DFT results

Compound & Symmetry & System & Method & Remark & Result \\
\hline
gas-phase dissociative electron attachment e⁻ + Si(OEt)4 → Si(OEt)3 + OEt⁻ & - & - & r²SCAN-D4//ωB97X-D3(BJ) & not checked against measurements & thermochemical threshold energy at 0 K 3.45 eV \\
the reaction MoO(NH2)Cl4* + H* → MoO(NH2)Cl3* + HCl* on Mo/N-terminated β-Mo2N(001) & - & - & r²SCAN+rVV10//rev-vdW-DF2 & this method puts whole depositions too far uphill; may include the slab's own magnetism & reaction energy (each species adsorbed separately) -0.30 eV \\
HfO$_{2}$ & Pca2$_{1}$, orthorhombic & substitutional C impurity at the O site, charge +3, spin 1/2, on the O site with 4 Hf at a mean 2.18 Å, about C1 symmetry, nucleus: C with 2 O at 1.39 Å and 3 Hf at 2.25 to 2.74 Å, part of the defect and with the most spin & DD-PBE0 on HSE06 geometries & the electron may be partly the host's own & isotropic ¹³C hyperfine coupling a 77.3 MHz; axial ¹³C hyperfine coupling b (A∥ = a + 2b) 64.5 MHz; net spin on the atom (in its Voronoi cell) 0.573 electrons \\
the transition state of the gas-phase silylation Ni(tmeda)Cl2 + Si2H6 → Ni(tmeda)(SiH3)Cl + SiH3Cl & - & singlet path; tmeda: tetramethylethylenediamine & ωB97X-D3(BJ) & - & magnitude of the imaginary frequency 67 cm-1; Ni-Si distance (additional bond between the two reactants) 2.80 Å; Ni-Si Mayer bond order (additional bond between the two reactants) 0.18; Cl-Si distance (additional bond between the two reactants) 2.71 Å; Cl-Si Mayer bond order (additional bond between the two reactants) 0.21; total Hirshfeld charge on the first reactant's atoms 0.02 e \\
Se vacancy with added 2 H near the interface of amorphous HfO2 on monolayer WSe2 & - & 1.6 Å into the monolayer WSe2 from interface 1 & r²SCAN+rVV10 & one site in one model; one charge is only metastable; the same calculation in HSE06 missed its lab check & transition level above valence band of monolayer WSe2 (-2/-3) 1.69 eV; transition level above valence band of monolayer WSe2 (-3/-4) 2.05 eV \\
anatase (TiO$_{2}$) & - & substitutional Cu impurity at the Ti site, charge +1, spin 2, about Cs symmetry, nucleus: Cu with 6 O at 1.94 to 2.04 Å, part of the defect and with the most spin & HSE06 hybrid DFT & transition-metal guests' couplings missed their lab check; a lower, rearranged state exists; much of the isotropic part may be the PAW potential's error; the orbital term is left out, and may be large & isotropic ⁶³Cu hyperfine coupling a -162 MHz \\
sphalerite-type AlN with Hf occupying 18.8% of the cation sublattice and compensating vacancies occupying 6.25% of it & - & stress-free, one quasi-random Al36Hf9N48 cell & HSE06 on r²SCAN+rVV10 geometries & not checked against measurements & highest filled level relative to the wurtzite phase's (aligned at the anions) 0.31 eV; lowest empty level relative to the wurtzite phase's (aligned at the anions) -0.74 eV \\
Ge & - & substitutional Au impurity, net spin 1 μB at charge 0 and 0 μB at charge -1 & HSE06 hybrid DFT & the spin is unsure; such values missed their lab check & relaxation energy (charge 0, from the geometry of charge -1) 0.04 eV; Huang Rhys factor (charge 0, from the geometry of charge -1) 4.9; effective phonon energy (charge 0, along the 0/-1 configuration coordinate) 9 meV; relaxation energy (charge -1, from the geometry of charge 0) 0.08 eV; Huang Rhys factor (charge -1, from the geometry of charge 0) 7.0; effective phonon energy (charge -1, along the 0/-1 configuration coordinate) 11 meV \\
Ba2N & R-3m & r2SCAN structure & r²SCAN+SOC + Boltzmann transport with a constant relaxation time & the same calculation in r2SCAN missed its lab check on Hall coefficients for a constant mean free path; without dispersion, so weakly bound layers or chains may lie too far apart; so anisotropic that a polycrystal's value can lie far from the mean & ordinary weak-field Hall coefficient at 295 K (negative if electron-like) (field along a) -11.6 ×10⁻¹⁰ m³/C; ordinary weak-field Hall coefficient at 295 K (negative if electron-like) (field along c) -5.92 ×10⁻¹⁰ m³/C; ordinary weak-field Hall coefficient at 295 K (negative if electron-like) (averaged over directions) -9.73 ×10⁻¹⁰ m³/C \\
Al/Sc-terminated Al$_{3}$Sc(111) with one Al atom 4.9 Å below the surface replaced by Ir & - & - & BEEF-vdW on rescaled rev-vdW-DF2 geometries & the same calculation in rev-vdW-DF2 missed its lab check on pure metals & substitution energy (Ir taken from solid Ir, Al returned to solid Al) -0.94 eV \\
reaction CH$_{2}$CHCHCH* + O* → CHCHCHCH* + OH* on the Ru(0001) surface & - & - & rev-vdW-DF2 & - & C-H distance in the transition state (breaking bond) 1.57 Å; H-O distance in the transition state (forming bond) 1.29 Å; magnitude of the transition state's imaginary frequency (rigid slab) 1605 cm-1; net Bader charge on the adsorbate in the transition state -1.39 e; zero-point correction to the forward barrier -0.18 eV \\
HfO$_{2}$:Si (Pca2₁, Si on 6.25% of cation sites) & - & (001) film at -1% biaxial strain, one quasi-random Hf30Si2O64 cell, uniform polarization reversal through the tetragonal structure & DFT-LDA & the same calculation in r2SCAN+rVV10 missed its lab check; the tetragonal structure is distorted; real films switch at far lower fields & intrinsic coercive field from the path's steepest slope (forward) 13.9 MV/cm; intrinsic coercive field from the path's steepest slope (backward) 14.4 MV/cm \\
HfO$_{2}$ in the antipolar orthorhombic Pbca structure with a non-compensated O vacancy content of 1.56% (per O site) & - & clamped to the polar phase's (001) plane at -2% biaxial strain, in its own lowest orientation, Hf32O63 cell & r2SCAN meta-GGA & not checked against measurements & energy relative to the polar Pca21 film -44.6 meV per formula unit \\
adsorbate-free Ge-terminated Si(001) surface with 2×1 periodicity & - & reaction As (second layer) + Ge (top layer) → As (top layer) + Ge (second layer) (direct exchange between the top two layers; the two bonded atoms swap places directly, with no adatom or vacancy to help), 2.36 nm² cell & HSE06-D3(BJ)//r²SCAN+rVV10 & not checked against measurements & reaction energy -0.49 eV \\
gas-phase EI fragmentation GaCl(NH$_{2}$) + e⁻ → [Ga(NH$_{2}$)]⁺ + Cl + 2e⁻ & - & - & PBE0-D3(BJ)//ωB97X-D3(BJ) & not checked against measurements & thermochemical threshold energy at 0 K 10.96 eV \\
amorphous In-Ga-Zn-O (In:Ga:Zn = 2:2:1) & - & O atom (bonded to 1 In and 2 Ga at 1.85 to 2.12 Å), defect-free, quenched sample 8 & r2SCAN meta-GGA & such values missed their lab check; a learned potential made the glass & quadrupole coupling C_Q of ¹⁷O 6.32 MHz; field-gradient asymmetry η 0.17 \\